First-principles data

Task: estimate the HSE06 result for SnPdNiHf in F-43m.
Answer: volume 16.5 Å³ per atom

Task: estimate the r2SCAN result for Ga$_\text{Co}$ (site 1 of 5) in Co$_5$Fe$_3$ in P4mm (1 of 20 replaced).
Answer: a 2.823 Å, c 11.41 Å, average of the 8 shortest interatomic distances from the doping site 2.494 Å and per-atom volume change ΔV/V$_0$ 0.750 %

Q: What does PBEsol give for the (11-20) surface of TaCrAlC in P-6m2 (6.0 Å film)?
A: The work function is 3.93 eV.

Q: What does PET-OMat-S (machine-learned potential) give for neutral V$_\text{Mo}$ (next to 12 Fe, 3 Mo and 1 W) in ordered W$_{0.25}$Mo$_{0.75}$Fe$_2$ in P3m1 (36-atom host supercell, chemical potentials taken from the elemental phases)?
A: The defect formation enthalpy ΔH$_f$ is 3.19 eV.

Task: estimate the r2SCAN result for neutral V$_\text{Ca}$ in Sn$_2$Ca$_6$O in P-3m1 (27-atom supercell).
Answer: avg. 1NN radial relaxation around the defect (+ outward, − inward) 0.173 Å and largest atomic shift in the host crystal 0.302 Å

Q: What does PBEsol give for Ti3FeAl3Si2 in P31m?
A: The average DOS within approximately ±0.4 eV of the Fermi level is 0.755 states/eV per atom.

Task: estimate the PBEsol result for SnRh$_2$Y$_3$ in P4/mmm.
Answer: average DOS within approximately ±0.2 eV of the Fermi level 0.509 states/eV per atom

Task: estimate the r2SCAN result for Cu2GeTe3 in Cm.
Answer: volume 26.8 Å³ per atom

Task: estimate the r2SCAN result for BiPr$_2$O$_2$ in I4/mmm.
Answer: average DOS within approximately ±0.2 eV of the Fermi level 0.678 states/eV per atom, electron spin polarization in an energy window around E$_F$ 78.52 % and largest single-site spin moment (m$_{max}$) 1.918 μB

Q: What does r2SCAN give for Bi$_2$Sr$_2$O$_2$S$_3$ (010) in C2/m (7.9 Å thick)?
A: The electron affinity is 2.51 eV.

Task: estimate the rMS-RPBEl result for Al$_4$Fe$_5$Si (101) in P4/mmm (11.0 Å thick).
Answer: calculated E$_g$ 0.00 eV

Task: estimate the TM result for Cd$_\text{In}$ in a sheet of InGeS$_3$ (1 of 8 replaced) (remark: doubtful: a missing or small moment may come from starting with too little spin, or none).
Answer: calculated largest E$_g$ near the Fermi energy 1.905 eV

Task: estimate the AM05 result for Pd$_\text{Pb}$ in B1 lead telluride (1 of 16 replaced).
Answer: ΔE$_{sub}$ 1.83 eV

Task: estimate the r²SCAN+rVV10 result for Al$_\text{In}$ in Ga$_2$In$_2$PAs$_3$ in Amm2 (1 of 8 replaced) (remark: doubtful: it includes the strain energy of another functional's geometry).
Answer: ΔE$_{sub}$ -0.60 eV

Q: What does SevenNet-0 (machine-learned potential) give for Na substituting for Ca in 6R-CaSi2 in R-3m (1 in 8)?
A: The ΔE$_{sub}$ is 1.11 eV.

Q: What does LDA+SOC give for FeMn$_2$Ge in F-43m (remark: doubtful)?
A: The average DOS within approximately ±0.2 eV of the Fermi level is 0.449 states/eV per atom, the largest single-site spin moment (m$_{max}$) is 2.275 μB and the maximum magnitude of the site-projected orbital moment is 0.010 μB.

Q: What does rVV10 give for neutral Co$_\text{Ir}$ in CoIrFe$_4$Si$_2$ in P-4m2 (32-atom supercell)?
A: The average DOS within approximately ±0.4 eV of the Fermi level is 0.605 states/eV per atom, the electron spin polarization in an energy window around E$_F$ is -6.80 %, the net spin magnetic moment per cell is 39.08 μB and the largest single-site spin moment (m$_{max}$) is 2.662 μB.

Q: What does HSE06 give for Cd$_6$SSe$_3$Te$_2$ in Cm?
A: The calculated largest E$_g$ near the Fermi energy is 1.400 eV and the calculated electronic gap between occupied and empty levels is 1.400 eV.

Q: What does r2SCAN give for a (010)-oriented slab of SnNi$_2$Y$_2$ (~11 Å thick, outermost Ni replaced by Au)?
A: The average DOS within approximately ±0.2 eV of the Fermi level is 0.737 states/eV per atom.

Task: estimate the rev-vdW-DF2 result for BiGaZn (110) in F-43m (13.9 Å thick) (remark: doubtful).
Answer: work function 4.25 eV

Task: estimate the revPBE0 result for P substituting for O (site 1 of 3) in Ba5Ta4O15 in P-3m1 (1 in 15).
Answer: calculated electronic gap between occupied and empty levels 0.000 eV

Q: What does r²SCAN+D3(BJ) give for neutral Pb$_\text{Ga}$ (site 1 of 2) in PbGa$_2$Br$_6$ in R3 (36-atom supercell)?
A: The calculated largest E$_g$ near the Fermi energy is 1.125 eV and the calculated electronic gap between occupied and empty levels is 1.125 eV.

Task: estimate the PET-OMat-S (machine-learned potential) result for Cs2NbBr2I4 in C2/m.
Answer: lowest optical phonon frequency at Γ (imaginary shown as negative) 14.45 cm-1

Task: estimate the PBEsol result for the (101) surface of PdFeOTe in P4/nmm (10.5 Å film) (remark: doubtful: the cells may differ in a second way, such as a distortion that only some of them made, so their differences needn't come from the stated change).
Answer: net magnetic moment μ 0.82 μB per atom

Q: What does HSE06 give for Ni$_4$Pt$_2$Co in C2/m?
A: The net magnetic moment μ is 0.93 μB per atom.

Task: estimate the optB86b-vdW result for Zr$_2$YN$_3$ (001) in I4/mmm (20.9 Å thick).
Answer: work function 2.51 eV

Task: estimate the PBEsol+U result for CrLiKO$_4$ in I-4 (remark: doubtful).
Answer: directionally averaged hole effective mass (harmonic mean) 5.804 m_e

Task: estimate the MACE-MPA-0 (machine-learned potential) result for neutral Zn$_\text{i}$ in Zn$_6$SSe$_2$Te$_3$ in P3m1 (36-atom host supercell, chemical potentials taken from the elemental phases).
Answer: defect formation enthalpy ΔH$_f$ 1.66 eV

Task: estimate the PBEsol result for Ru$_5$TiSi$_4$ (101) in P4/mmm (8.6 Å thick).
Answer: work function 4.42 eV

Task: estimate the HSE06 result for a neutral vacancy on the nitrogen sublattice (site 7 of 8) in monoclinic In₆GaAlN₈ in Pm (supercell size: 32 atoms, reference: pure elements) (remark: doubtful: it includes the strain energy of another functional's geometry).
Answer: defect formation enthalpy ΔH$_f$ 3.09 eV

Q: What does AM05 give for Cu$_3$Co (11-20) in P-6m2 (7.5 Å thick)?
A: The work function is 4.24 eV.

Task: estimate the r²SCAN+SOC result for IrBaP (001) in Cmce (3.8 Å thick).
Answer: electron affinity 3.80 eV